First-principles data

| Crystal | Symmetry | Case | Method | Remark | Strain normal to the (0001) plane [%] |
|---|---|---|---|---|---|
| ZrSiC2 | P3m1 | (0001) biaxial strain, ε = -2% | DFT (PBEsol) | - | 1.236 |
| NbMoS2Se2 | P3m1 | (0001) biaxial strain, ε = -2.4% | PBE+D3(BJ) | - | 0.954 |
| CaTiCo10 | P6/mmm | (0001) biaxial strain, ε = -3% | DFT (PBE) | doubtful | 1.996 |
| ZnHgSSe | R3m | (0001) biaxial strain, ε = +0.5% | DFT (PBEsol) | - | -0.401 |
| HfWN2 | P-6 | (0001) biaxial strain, ε = -1.5% | DFT (PBE) | - | 0.772 |
| MnFePtNi9 | P3m1 | (0001) biaxial strain, ε = -0.8% | DFT (PBEsol) | - | 0.490 |
| hexagonal FeSe | - | (0001) biaxial strain, ε = -0.75% | DFT (PBE) | - | 0.487 |
| Cd3S2Te | P3m1 | -1% biaxial strain in the (0001) plane | DFT-LDA | - | 0.895 |
| CsMnI3 | P6_3/mmc | (0001) biaxial strain, ε = -2.4% | r2SCAN meta-GGA | - | 0.735 |
| Ta5MoN6 | P-6m2 | (0001) biaxial strain, ε = +2.4% | r2SCAN meta-GGA | - | -0.893 |
| GaBN2 | P3m1 | +1.6% biaxial strain in the (0001) plane | r2SCAN meta-GGA | - | -0.477 |
| Ga6N3P2As | P3m1 | (0001) biaxial strain, ε = -2.4% | r2SCAN meta-GGA | - | 1.114 |